P-site-doped InP (F-43m) with 3.1×10²⁰ Sn atoms per cm³ (1.56% of that sublattice), neutral dopant repeated periodically, cell clamped at the dopant-free r2SCAN+rVV10 lattice, SO coupling ignored by TASK on r²SCAN geometries (remark: not checked against measurements; its carriers are neither clearly free nor bound; the valence band edge is ill-defined) => calculated band center of the minority-spin Sn p states within the gap relative to E_VBM 0.020 eV, calculated onset of the minority-spin Sn p-derived gap state above the VBM -0.05 eV, calculated upper edge of the minority-spin Sn p in-gap level relative to the VBM 0.14 eV, filling of the minority-spin tin p level in the gap 100 %, Sn character of the minority-spin Sn p level in the band gap 27 %